DFT results

Ti5In3 in Cmmm, no. 65, in the unit cell of Ti5Mg3 / PET-MAD-S 1.6 (machine-learned potential) / bulk modulus 94 GPa
Hg2Zn4SSe5 in Cm / PET-MAD-S 1.6 (machine-learned potential) / bulk modulus 57 GPa
Na2PbZn2S4 in C2/m, no. 12 / SevenNet-l3i5 (machine-learned potential) / bulk modulus 23 GPa
Mn2PtIn in F-43m, no. 216 / MACE-MPA-0 (machine-learned potential) / bulk modulus 129 GPa
Ga4BPAs4 in Imm2, no. 44 / PET-MAD-S 1.6 (machine-learned potential) / bulk modulus 76 GPa
Pt3Pd4 in R3, no. 146, in the unit cell of Pt3Ni4 / DFT-PBEsol / bulk modulus 517 GPa
CsAuS2O8 in P-1, no. 2 / MACE-MPA-0 (machine-learned potential) / bulk modulus 15 GPa
K2PdF3I in Amm2 / SevenNet-l3i5 (machine-learned potential) / bulk modulus 19 GPa
Nb2TaVGe2 in Immm, no. 71 / DFT-PBEsol / bulk modulus 194 GPa
NaHg2GaS4 in I-42m, no. 121, in the unit cell of AgHg2GaS4 / PET-MAD-S 1.6 (machine-learned potential) / bulk modulus 58 GPa
ZnPbHg6S8 in Pm, no. 6 / PET-OMAD-S (machine-learned potential) / bulk modulus 55 GPa
Zr2MnFeIr2Al2 in P-4m2 / r2SCAN+rVV10 (remark: doubtful) / bulk modulus 173 GPa
TaWTi2C4 in C2/m, no. 12 / DFT-PBEsol / bulk modulus 316 GPa
PtPd2Cu in P4/mmm / PET-MAD-S 1.6 (machine-learned potential) / bulk modulus 189 GPa
CaFe2B2 in I4/mmm, no. 139 / DFT (LDA) / bulk modulus 90 GPa
Hf2Ti2BiSb in I4mm, no. 107 / SevenNet-0 (machine-learned potential) / bulk modulus 113 GPa
Pt3CoCu6Al2 in Cm, no. 8 / SevenNet-0 (machine-learned potential) / bulk modulus 155 GPa
Ag2ZnIn2S5 in Cm, no. 8 / PET-MAD-S 1.6 (machine-learned potential) / bulk modulus 58 GPa
Sc3Au2Al4 in C2/m / SevenNet-0 (machine-learned potential) / bulk modulus 81 GPa
Hf3InN in Pm-3m, no. 221 / PET-OMAD-S (machine-learned potential) / bulk modulus 148 GPa
YSc2SiC in P4/mmm, no. 123 / DFT-r2SCAN / bulk modulus 104 GPa
VNb7 in P4/mmm, no. 123 / GFN1-xTB (tight binding) / bulk modulus 124 GPa
K2ZrTaO6 in Fm-3m / DFT (LDA) / bulk modulus 180 GPa
fluorite-type AuGa2 / PET-OMAD-S (machine-learned potential) / bulk modulus 84 GPa